Formula  Space group  Functional  Result
MgNi2Cl6 (magnesium nickel chloride)  #12  rVV10  modulus of rigidity (Hill average) 14.82 GPa; Hill Young's modulus E_H 38.04 GPa; largest atomic spin magnetic moment 1.493 μ_B; ν_VRH 0.283
LuZr4In intermetallic  #65  PET-MAD-S 1.6 (machine-learned potential)  modulus of rigidity (Hill average) 24.37 GPa; Hill Young's modulus E_H 65.59 GPa; ν_VRH 0.346; longitudinal wave velocity of the polycrystalline aggregate 3.680 km s⁻¹; polycrystalline shear wave velocity 1.787 km s⁻¹; elastic-constant Debye temperature T_D 208.0 K
Al5N3As2  C2  SevenNet-0 (machine-learned potential)  modulus of rigidity (Hill average) 44.41 GPa; Hill Young's modulus E_H 117.6 GPa; ν_VRH 0.324; estimated Vickers hardness (empirical correlation) 6.706 GPa; longitudinal wave velocity of the polycrystalline aggregate 6.758 km s⁻¹; polycrystalline shear wave velocity 3.448 km s⁻¹
V4CrMo intermetallic  #65  PET-OMat-S (machine-learned potential)  modulus of rigidity (Hill average) 36.26 GPa; Hill Young's modulus E_H 102.4 GPa; ν_VRH 0.412; longitudinal wave velocity of the polycrystalline aggregate 5.793 km s⁻¹; polycrystalline shear wave velocity 2.241 km s⁻¹; elastic-constant Debye temperature T_D 317.8 K
YBiO2Te  P21/m  MACE-MPA-0 (machine-learned potential)  modulus of rigidity (Hill average) 20.73 GPa; Hill Young's modulus E_H 55.57 GPa; ν_VRH 0.340; longitudinal wave velocity of the polycrystalline aggregate 3.494 km s⁻¹; polycrystalline shear wave velocity 1.720 km s⁻¹; elastic-constant Debye temperature T_D 206.2 K
C7H7IN2O  #2  rVV10  modulus of rigidity (Hill average) 4.78 GPa; Hill Young's modulus E_H 12.79 GPa; ν_VRH 0.338
V6Zn2N (vanadium zinc nitride)  #123  SevenNet-0 (machine-learned potential)  modulus of rigidity (Hill average) 27.06 GPa; Hill Young's modulus E_H 77.50 GPa; elastic stiffness coefficient c11 275.9 GPa; elastic stiffness coefficient c12 139.9 GPa; elastic stiffness coefficient c13 161.7 GPa; elastic stiffness coefficient c33 229.0 GPa
Ta2Ir12AlGa intermetallic  #139  PET-OMat-S (machine-learned potential)  modulus of rigidity (Hill average) 150.5 GPa; Hill Young's modulus E_H 384.6 GPa; elastic stiffness coefficient c11 530.7 GPa; elastic stiffness coefficient c12 122.0 GPa; elastic stiffness coefficient c13 220.2 GPa; elastic stiffness coefficient c33 408.3 GPa